Computed values

MACE-MPA-0 (machine-learned potential) gives NdPt2Ge2 in I4/mmm an enthalpy of formation of -0.85 eV/atom. PBEsol predicts that VCrB2 in C2/m (m/n superlattice, m = 2, n = 2) has an enthalpy of formation of -0.74 eV/atom. HSE06 predicts that AgAlSe2 in Pmn2_1 (remark: doubtful: it includes the strain energy of another functional's geometry) has an enthalpy of formation of -0.66 eV/atom. MACE-MPA-0 (machine-learned potential) predicts that ordered Zr0.5Ti0.5PtNiCd in P-4m2 (m/n superlattice, m = 1, n = 1) has an enthalpy of formation of -0.47 eV/atom. LDA predicts that TaNbS4 in P-3m1 (4 + 4 superlattice) (remark: doubtful: it includes the strain energy of another functional's geometry) has an enthalpy of formation of -1.20 eV/atom. PBEsol predicts that Sc2CuAl3 in P3m1 has an enthalpy of formation of -0.43 eV/atom. HSE06 predicts that VWB4 in Pmma (m/n superlattice, m = 2, n = 2) has an enthalpy of formation of -0.41 eV/atom. rMS-RPBEl predicts that ZrRu2Ge2 in I4/mmm (remark: doubtful: it includes the strain energy of another functional's geometry) has an enthalpy of formation of -0.52 eV/atom.